We ran BEEF-vdW on a (100) slab of SnZn₂GeAs₄ [I4̄] (14.4 Å thick) and found that its VBM depth below vacuum is 5.2 eV.